First-principles data

C7F5N (space group Pc) | HSE06+D3 | mean first-shell distance at the F site 1.316 Å